First-principles data

According to SevenNet-0 (machine-learned potential), Mg3HgO4 (P4/nmm) has a ΔH$_f$ of -1.96 eV atom⁻¹. According to PBEsol, Au$_2$Ta (I4/mmm) has a ΔH$_f$ of -0.02 eV atom⁻¹. According to PBEsol, ZnBiS2Cl (C2/m) has a bulk elastic modulus of 55 GPa. At the PET-OMat-S (machine-learned potential) level, GaZn$_2$Sc$_3$ (P$\bar{3}$m1) (biaxially strained by +1.6% in the (0001) plane, cell otherwise fixed) (remark: without LO-TO splitting) shows a highest optical phonon frequency at Γ of 225 1/cm. At the PBEsol+SOC level, ZnCuIrLa (R3m) shows an average DOS within approximately ±0.2 eV of the Fermi level of 0.535 states/eV per atom. At the PBEsol level, Ti$_4$N$_3$ (Cmmm) (-0.75% uniaxial deformation along [010]) shows an average DOS within approximately ±0.2 eV of the Fermi level of 0.500 states/eV per atom, a strain energy of 0.664 meV atom⁻¹ and a uniaxial stress (+ tensile, − compressive) of -2.674 GPa. According to r2SCAN, Cu$_2$GeTe$_3$ (Imm2) has a ΔH$_f$ of -0.12 eV atom⁻¹. In the lab, Cu2GeTe3 (phase not stated) shows a formation enthalpy of -92 kJ/mol (298 K, EMF). At the r2SCAN level, Ru$_2$Mo$_2$CN (Pm) shows an average DOS within approximately ±0.2 eV of the Fermi level of 0.513 states/eV per atom, a direction-averaged ω$_p$ of 3.147 eV and a ρ$_{0λ}$ averaged over transport directions of 18.86 10⁻¹⁶ Ω m². According to BEEF-vdW, CaCu2O3 (Pmmn) has a volume per atom of 13.0 A^3/atom. At the PBEsol level, InAl$_4$CuO$_8$ (R3m) (remark: doubtful) shows an orientationally averaged effective hole mass (harmonic average) of 4.778 m_0. According to r2SCAN+D4, Ca$_2$SF$_2$ (P$\bar{3}$m1) (+1.5% shear deformation between [0001] and [1$\bar{1}$00]) has a static k value of 8.6. At the LDA level, TaTiHf4Si4 (P4/m) shows a calculated band gap of 0.00 eV.